first intermediate in the aqueous cleavage of the Si-Si bond of Si(SiH3)2F-SiH3 (a cluster model of silicon) by water (helped by H3PO4), 3 further explicit waters, etchant at 1 mol/L, associative path; at this point: adduct by B3LYP-D4/C-PCM → Si–Si distance to the leaving group 2.485 Å, internuclear separation R(Si–O) of the new bond 1.741 Å, angle between the newly bound group and the leaving group at the reaction center 91 degrees
the first transition state in the aqueous cleavage of the Si-Si bond of Si(OH)F-Si on an edge of a ten-atom cage cut from silicon and capped with H, as on a (100) face (a cluster model of silicon) by HF2⁻ with NH4⁺, 3 further explicit waters, etchant at 1 mol/L, its parts already together, associative path; at this point: Si-F forms and 2 H transfers by B3LYP-D4/C-PCM → Si–Si distance to the leaving group 2.348 Å, absolute value of the imaginary frequency 122 cm⁻¹, internuclear distance of the nascent Si–F bond 2.352 Å, forming bond–leaving group bond angle 82 degrees
second intermediate in the aqueous oxidation of the Si-Si bond of SiF3-SiH2SiH3 (a cluster model of silicon) by HO2⁻, 3 further explicit waters, etchant at 1 mol/L, multistep oxidation; at this point: adduct by B3LYP-D4/C-PCM → Si–Si distance to the leaving group 2.392 Å
first transition state of silicon wet etching by OH⁻, modelled as aqueous cleavage of the Si-Si bond of the cluster Si(OH)<sub>3</sub>-SiH(SiH<sub>3</sub>)<sub>2</sub>, 3 further explicit waters, etchant at 1 mol/L, associative path; at this point: Si-O forms and H transfer by B3LYP-D4/C-PCM → Si–Si distance to the leaving group 2.338 Å, absolute value of the imaginary frequency 182 cm⁻¹, internuclear distance of the nascent Si–O bond 2.357 Å, forming bond–leaving group bond angle 81 degrees
first intermediate in the aqueous cleavage of the Si-Si bond of Si(SiH<sub>3</sub>)F<sub>2</sub>-SiH<sub>3</sub> (a cluster model of silicon) by F⁻, 6 further explicit waters, etchant at 1 mol/L, associative path; at this point: adduct by B3LYP-D4/C-PCM → Si–Si distance to the leaving group 2.411 Å, internuclear separation R(Si–O) of the new bond 1.959 Å, angle between the newly bound group and the leaving group at the reaction center 87 degrees
TS2 for the aqueous H<sub>2</sub>SO<sub>5</sub> oxidation of the Si-Si bond in the SiH<sub>2</sub>F-SiH<sub>3</sub> silicon cluster, 3 further explicit waters, etchant at 1 mol/L, its parts already together, multistep oxidation; at this point: Si-O forms, Si-Si breaks, O-O breaks and 2 H transfers by B3LYP-D4/C-PCM → Si–Si distance to the leaving group 2.435 Å, absolute value of the imaginary frequency 485 cm⁻¹
the first transition state in the aqueous oxidation of the Si-Si bond of Si(OH)3-SiH2SiH3 (a cluster model of silicon) by H2O2, 3 further explicit waters, etchant at 1 mol/L, multistep oxidation; at this point: Si-O forms and H transfer by B3LYP-D4/C-PCM → Si–Si distance to the leaving group 2.361 Å, absolute value of the imaginary frequency 543 cm⁻¹, internuclear distance of the nascent Si–O bond 1.971 Å, forming bond–leaving group bond angle 84 degrees
second transition state in the aqueous cleavage of the Si-Si bond of SiHF-Si on an edge of a ten-atom cage cut from silicon and capped with H, as on a (100) face (a cluster model of silicon) by water (helped by H3PO4), 3 further explicit waters, etchant at 1 mol/L, associative path; at this point: Si-Si breaks by B3LYP-D4/C-PCM → Si–Si distance to the leaving group 3.521 Å, absolute value of the imaginary frequency 51 cm⁻¹